At the SevenNet-l3i5 (machine-learned potential) level, Pt7Mn [Cmmm] shows a cell volume per atom of 15.3 Å3/atom.
According to PET-OMAD-S (machine-learned potential), Rh8Ru [I4/mmm] (-2% (001) biaxial strain) has a cell volume per atom of 13.1 Å3/atom.